DFT results

crystal & case & method & remark & result \\
\hline
gaseous NbF4 & name: niobium tetrafluoride & ωB97M-V//ωB97X-D3(BJ) & not checked against measurements; spin-contaminated & electron affinity at the fixed neutral geometry 0.59 eV \\
gaseous CuCl2 & name: copper dichloride & PBE0-D3(BJ)//ωB97X-D3(BJ) & not checked against measurements; the double hybrid and the other functionals disagree & electron affinity at the fixed neutral geometry 3.93 eV; EA_adiab 3.97 eV; vertical detachment energy (VDE) of the anion 4.11 eV \\
gaseous WCl5(OH2) & name: aquapentachlorotungsten & ωB97M-V//ωB97X-D3(BJ) & not checked against measurements & electron affinity at the fixed neutral geometry 3.20 eV; EA_adiab 3.53 eV; vertical detachment energy (VDE) of the anion 3.82 eV \\
gaseous Mo(NtBu)2H & name: bis(tert-butylimido)hydridomolybdenum & PBE0-D3(BJ)//ωB97X-D3(BJ) & not checked against measurements; lacks the spin-orbit correction & electron affinity at the fixed neutral geometry 0.75 eV \\